r2SCAN+rVV10 predicts that the reaction Ru(EtCp)(dmpd) → Ru(dmpd)* + EtCp* (Ru(EtCp)(dmpd) = (2,4-dimethylpentadienyl)(ethylcyclopentadienyl)ruthenium) at a full inhibitor layer of pyridine (bound by pyridine → C5H4N* + ½ H2; 4.5 per nm²), less one molecule per cell, on clean (100)-oriented TiN surface (slab cell with a surface area of 1.78 nm²) (remark: not checked against measurements; from a constrained structure, not a true saddle; its electronic state is in doubt) has a barrier height measured from the adsorbed state of 6.31 eV.

transition-state theory on rev-vdW-DF2//r2SCAN+rVV10 predicts that (benzene)(1,3-cyclohexadiene)ruthenium adsorbed on a full inhibitor layer of acetylacetone (enol) (bound by Hacac + NH2* → C5H7O2* + NH3; 3.4 per nm²), less one molecule per cell, on amorphous Si3N4 with 4.3×10¹⁴ cm⁻² NH2 and 4.3×10¹⁴ cm⁻² NH (1.16 nm² supercell, gas pressure 10 Pa) (remark: not checked against measurements; one patch of a glass that a learned potential made; the slab has a lower form; with estimated vibrations) has a log10(θ) at adsorption-desorption equilibrium for the intact molecule, 250 °C, reactions ignored of -9.5.

r2SCAN on r2SCAN+rVV10 geometries predicts that a C atom (in C10H9Ru; bonded to H, 2 C and Ru; one of 8 alike) of the adsorbed product of the step RuCp2 → C10H9Ru* + H* (RuCp2 dissociates at a C-H bond of a ring) on 0.25 ML O(hcp)/Ru(0001)-(2×2) (θ = 0.99 nm⁻²) (remark: the product may have lower forms; the hole is probably overscreened in this small cell; a charge-transfer final state, so the main line may lie higher) has a C Bader charge (core-hole state, incl. hole charge) of -1.22 e and an adsorbate's uptake of Bader electrons in response to core ionisation (overstates the charge transfer) of 0.57.

rev-vdW-DF2 gives substitutional P at the Pt site 1.0 Å below the Si-terminated PtSi(011) surface (unit cell with b < a < c, P leaves the site during geometry optimization) (remark: this method missed its lab check on pure metals) a ΔE_sub (P from PH3(g) − 3/2 H2(g), Pt to Pt(s)) of 1.10 eV and an E_seg (vs. equivalent site 4.0 Å deep, negative when this site is preferred) of -1.16 eV.

HSE06 predicts that Al on Si's site next to interstitial Fe in diamond cubic Si in Fd-3m (charge +1, spin 2, about Cs symmetry, nucleus: Fe with 1 Al at 2.45 Å and 9 Si at 2.47 to 2.90 Å, part of the defect and with the most spin) (remark: transition-metal guests' couplings missed their lab check; the orbital term is left out, and may be large) has a principal component of the ⁵⁷Fe hyperfine tensor (smallest in absolute value) of -9.42 MHz, a principal value of A(⁵⁷Fe) with the middle absolute value of -9.92 MHz, a ⁵⁷Fe HFC tensor eigenvalue of greatest magnitude of -19.7 MHz and a core polarisation contribution to the ⁵⁷Fe Fermi contact coupling of -26.1 MHz.

ωB97X-D3(BJ) gives gaseous AuCl (name: gold monochloride) an Au–Cl distance of 2.235 Å.

PBEsol ΔSCF on HSE06 geometries predicts that an O atom (bonded to 2 Si at 1.62 to 1.65 Å with an angle of 150°; 3.5 Å from the defect's centre; 0.1 Å into the amorphous SiO2 from the interface) at a Si dangling bond (backed by three Si, a centre of the Pb family) (charge 0; spin moment 1 μB; 1.2 Å into the Si from the interface) in a stack of Si(110)–SiO2 interface model 2 (remark: atoms' shifts narrowly missed their lab check; one small model of the interface; the mean of any spin-split line) has an O 1s CLS vs. mean BE inside defect-free a-SiO2 of -1.01 eV.

r²SCAN predicts that interstitial Mn in 3C-SiC in F-43m has a Bader charge of the Mn atom in charge state +2 of 0.87 e and a Bader charge of the Mn atom in charge state +1 of 0.02 e.